r2SCAN+rVV10//rev-vdW-DF2 run on solid Cr(C2HF2N)(CO)5 (C2HF2N has SMILES [C-]#[N+]C(F)F), molecular crystal, space group P-1, 2 formula units per primitive cell (remark: the same calculation in rev-vdW-DF2 missed its lab check on differences between like compounds; melting and decomposition are ignored; a very soft mode may overstate the entropy and pressure) finished: decimal logarithm of the saturated vapour pressure in Pa at -75 °C = -7.1, decimal logarithm of the saturated vapour pressure in Pa at -25 °C = -1.8, decimal logarithm of the saturated vapour pressure in Pa at 25 °C = 1.7, temperature for a sublimation pressure of 1 Torr = 305 K
HSE06 ΔSCF on r2SCAN+rVV10 geometries run on bare wurtzite ZnO(10-10), surface Zn atom (bonded to 3 O, and to Cl of the adsorbate; 0.1 Å below the adsorbate-free surface's top heavy atom) beside the adsorbed product of the step TiCl3* → TiCl2* + Cl* (earlier: TiCl4 dissociates at its bond to Cl), coverage 0.75 per nm² (remark: its lab check passed, but had no case like this; its calibration, in a metal, may not carry over; the product may have lower forms) finished: Zn 2p3/2 core-level binding energy (CLBE, from the surface's pre-adsorption vacuum level, aligned to one measured peak) = 1027.19 eV
B3LYP-D4/C-PCM run on fourth transition state in the aqueous cleavage of the Si-Si bond of SiH3-SiH3 (a cluster model of silicon) by F⁻, 6 further explicit waters, etchant at 1 mol/L, associative path; at this point: H transfer finished: internuclear distance of the scissile Si–Si bond to the leaving group = 4.345 Å, magnitude of the unstable-mode frequency = 932 cm-1
r2SCAN+rVV10 run on CoCp(CO)2 adsorbed on bare β-Ga2O3(010), adsorbed without dissociation, 0.73/nm² (remark: the surface is metastable, as it has a lower form; a bond of the surface opens) finished: net atoms-in-molecules (Bader) charge on the adsorbate = 0.54 e, vacuum energy level shift on adsorption = -0.62 eV